PET-MAD-S 1.6 (machine-learned potential) predicts that Ru<sub>4</sub>NbTi<sub>3</sub> (space group Pmmm) has a polycrystalline shear modulus in the Voigt-Reuss-Hill approximation of 93.27 GPa, a Young's modulus E in the Hill approximation of 234.8 GPa, a VRH Poisson's ratio of 0.259, an isotropic aggregate V<sub>P</sub> of 5.679 km s⁻¹, a speed of sound (shear waves, polycrystal) of 3.240 km s⁻¹ and a Debye temperature from elastic constants of 435.0 K. GGA-PBEsol gives Ga7As6P (space group I-4m2) (remark: doubtful: two programs disagree under PBEsol) an average ε<sub>∞</sub> of 13.49 and a directionally averaged long-wavelength refractive index of 3.674. SCAN predicts that Al<sub>2</sub>Ti<sub>3</sub>La<sub>3</sub>C<sub>2</sub> (space group Fmmm) has an E<sub>f</sub> of -0.2 eV atom⁻¹. GGA-PBEsol gives HfCu<sub>2</sub>As<sub>2</sub> (space group P-3m1) an E<sub>f</sub> of -0.4 eV atom⁻¹. HSE predicts that MgCdSe2 (space group R3m) (remark: doubtful: it includes the strain energy of another functional's geometry) has a ΔE relative to P-4m2 of 2.16 meV per atom. r²SCAN gives monoclinic SrZrAsPO₈ (space group Cm) an average ε<sub>∞</sub> of 3.013 and a directionally averaged long-wavelength refractive index of 1.736. DFT-LDA predicts that TaSn3S5Te3 (space group Pm) has a D(E) averaged from about 0.4 eV below to about 0.4 eV above E<sub>F</sub> of 0.252 states/eV per atom. HSE gives Ag<sub>3</sub>LaSi<sub>2</sub> (space group Cmmm) a mean atomic volume of 20 Å3/atom. r²SCAN gives AlPt<sub>2</sub>ZrCa (space group I-4m2) a mean atomic volume of 21 Å3/atom. SOGGA gives SrCd2F6 (space group P-31m) an elastic stiffness constant C<sub>33</sub> of 55.74 GPa, an elastic stiffness constant C<sub>44</sub> of 30.82 GPa, a maximum phonon frequency at Γ (simulation cell) of 405.7 cm-1, a VRH Poisson's ratio of 0.360, an isotropic aggregate V<sub>P</sub> of 4.235 km s⁻¹ and a speed of sound (shear waves, polycrystal) of 1.979 km s⁻¹. PET-OMAD-S (machine-learned potential) predicts that Pb<sub>2</sub>Mg<sub>2</sub>Se<sub>3</sub>Te (space group Cm) (remark: without LO-TO splitting) has a top zone-centre optical mode of 228 cm-1. HSE gives Al<sub>2</sub>AgNaS<sub>4</sub> (space group I-4) (+2% biaxial strain in the (001) plane, other dimensions held) a calculated bandgap of 3.4 eV. HSE predicts that Ti<sub>2</sub>YGe<sub>2</sub> (space group I4/mmm) has a K<sub>0</sub> of 107 GPa. PET-OMat-S (machine-learned potential) gives tetragonal lanthanum vanadate an average κ<sub>L</sub> at 300 K of 6.328 W m⁻¹ K⁻¹, a κ<sub>ph</sub>(300 K) perpendicular to the c axis of 5.232 W m⁻¹ K⁻¹, a lattice thermal conductivity κ<sub>L</sub> along c at 300 K of 8.521 W m⁻¹ K⁻¹ and a directionally averaged lattice thermal conductivity at 300 K without isotope scattering of 6.337 W m⁻¹ K⁻¹. GW (G0W0 from r²SCAN) gives YNa<sub>2</sub>SbTe<sub>4</sub> (space group P2/m) a calculated smallest direct gap of 1.884 eV. PET-OMAD-S (machine-learned potential) gives AlAuNb (space group I4mm) (remark: without LO-TO splitting) a top zone-centre optical mode of 320 cm-1.